* HfFe4Al [F-43m], Zr substituting for Hf, 1 in 4: r²SCAN+rVV10 substitutional energy 0.05 eV
* C₄Ge₂Si₅Sn [#25], substitutional N on the C site (N_C) (site 1 of 4), 1 in 16: r2SCAN substitutional energy 0.19 eV
* In₃Sc₁₂Zn [#123], substitutional Pb on the In site (Pb_In) (site 2 of 2), 1 in 6: SCAN+rVV10 (remark: doubtful: it includes the strain energy of another functional's geometry) substitutional energy -0.11 eV
* CdSn₅Te₆ [#12], substitutional Bi on the Sn site (Bi_Sn) (site 1 of 3), 1 in 15: AM05 (remark: doubtful: it includes the strain energy of another functional's geometry) substitutional energy 0.33 eV
* Nb₄O₅ [#137], substitutional Sn on the Nb site (Sn_Nb), 1 in 16: PBEsol substitutional energy 2.97 eV
* VW [Pm-3m], Zr substituting for V, 1 in 16: PET-OMat-S (machine-learned potential) substitutional energy 1.39 eV
* Y2CS [P63/mmc], Si substituting for C, 1 in 8: PET-MAD-S 1.6 (machine-learned potential) substitutional energy 1.12 eV
* AsCNbTi [#164], substitutional B on the C site (B_C) (next to 6 Nb), 1 in 8: PET-MAD-S 1.6 (machine-learned potential) substitutional energy -0.25 eV
* BaIn2S2Se2 [Cccm], As substituting for S, 1 in 8: SCAN+rVV10 (remark: doubtful: it includes the strain energy of another functional's geometry) substitutional energy 2.41 eV
* InPb₃Zr₅ [#193], substitutional Sn on the In site (Sn_In), 1 in 4: PET-OMat-S (machine-learned potential) substitutional energy -0.59 eV
* B2 MnNi [#221], substitutional W on the Mn site (W_Mn), 1 in 16: r2SCAN substitutional energy 2.06 eV
* TiRuRhAl [F-43m], Si substituting for Al, 1 in 8: MACE-MPA-0 (machine-learned potential) substitutional energy 0.16 eV
* wolframite-type magnesium molybdate, substitutional Sn on the Mg site (Sn_Mg), 1 in 4: r2SCAN substitutional energy 4.27 eV
* MgMnP [#129], substitutional Pb on the Mg site (Pb_Mg), 1 in 8: r2SCAN substitutional energy 2.15 eV
* HfMg₂N₄Zr [#10], substitutional Y on the Zr site (Y_Zr), 1 in 4: HSE06 substitutional energy 2.89 eV
* Mo₂S₇Sn₂Te [#8], substitutional Se on the S site (Se_S) (site 4 of 5), 1 in 28: PBEsol substitutional energy 0.33 eV